{"formula": "CuLuTe2Ti3Zr2", "sg": "Amm2, no. 38", "xc": "r²SCAN+rVV10", "theoretical VBM–CBM gap [eV]": 0.0}
{"formula": "AgCuIn2S4", "sg": "I-4, no. 82", "xc": "r²SCAN", "crystallographic density Dx [g/cm³]": 4.81, "decomposition energy (negative if stable) [meV atom⁻¹]": 6, "energy of cohesion [eV per atom]": 3.52}
{"formula": "silver thiophosphate (Ag3PS4)", "sg": "I-42m, no. 121", "case": "gap: HSE06, wavelength: 193, period: 100, width: 30, height: 150", "xc": "Meep, on r²SCAN with the gap of HSE06", "wire grid polarizer contrast ratio at 193 nm [dB]": 41.0, "transmittance of the wire-grid polariser at a wavelength of 193 nm [%]": 28}
{"formula": "B2Mg2O", "sg": "R-3m, no. 166", "xc": "LDA", "magnetic moment per atom [μB/atom]": 0.0}
{"formula": "Ti2NbB6", "sg": "R-3m", "xc": "r²SCAN", "enthalpy of formation [eV per atom]": -1.0}
{"formula": "Co3Ge2Mg", "sg": "P6/mmm, no. 191", "xc": "r²SCAN", "magnetic moment per atom [μB/atom]": 0.0}
{"formula": "Mg4N3Zr", "sg": "R-3m, no. 166", "xc": "r²SCAN, from the optical spectrum", "plasma frequency of the conduction electrons [eV]": 3.55}
{"formula": "BLiSi", "sg": "P6_3mc, no. 186", "xc": "r²SCAN", "enthalpy of formation [eV per atom]": -0.1}
{"formula": "cubic KTO", "xc": "G0W0 with spin-orbit coupling", "theoretical VBM–CBM gap [eV]": 3.7, "experiment": "band gap 3.5 eV (perovskite, approximate)"}
{"formula": "Na2O12S3Sr2", "sg": "I2_13, no. 199", "xc": "HSE06, of the electrons alone, at long wavelengths", "optical birefringence": 0.000, "index of refraction (n)": 1.509}
{"formula": "CuKSiTe3", "sg": "P2_13, no. 198", "xc": "r²SCAN+rVV10", "magnetic moment per atom [μB/atom]": 0.0}
{"formula": "delta-tungsten mononitride", "sg": "P-6m2, no. 187", "xc": "r²SCAN", "rms group velocity of electrons at the Fermi energy [10⁵ m/s]": 7.64, "ωp (E ∥ a) [eV]": 8.43, "plasma energy along the b direction [eV]": 8.43, "ωp,c [eV]": 8.79}